Calculated properties

Crystal	Space group	Method	Result
Nb3Tl	Pm-3n	r2SCAN	ΔEf 0.14 eV/atom
tetragonal silicon disulfide	-	PBEsol	Hill shear modulus 19.37 GPa; Hill-averaged Young's modulus 46.97 GPa; elastic stiffness coefficient c11 54.78 GPa; elastic stiffness coefficient c12 -3.23 GPa; elastic stiffness coefficient c13 26.68 GPa; elastic stiffness coefficient c33 48.25 GPa
tetragonal Ni1 Pt2	I4/mmm	PBEsol+DMFT	largest local d moment surviving at long times in the paramagnet 0.352 μ_B; largest instantaneous d-shell magnetic moment 1.064 μ_B; ratio of the quasiparticle effective mass to the band mass 1.442
tetragonal Al4 Cr1 Ti4 W1	P4/m	PET-OMat-S (machine-learned potential)	elastic stiffness coefficient c11 123.6 GPa; elastic stiffness coefficient c12 84.68 GPa; elastic stiffness coefficient c13 92.54 GPa; elastic stiffness coefficient c33 140.8 GPa; elastic stiffness coefficient c44 90.12 GPa; maximum zone-centre vibrational frequency of the computational cell 417.5 cm⁻¹